Computed values

crystal	theory	remark	std. dev. among sites neighboring voids of the lowest single-hop Ea for H₂ migration (charge 0) [eV]
interstitial molecular H₂ in amorphous In₂O₃	HISS	a learned potential made the glass; not checked against measurements	0.35
H₂ interstitial in amorphous In-Ga oxide with a cation ratio of In:Ga = 1:2	hybrid DFT (HSE06)	a learned potential made the glass; not checked against measurements	0.48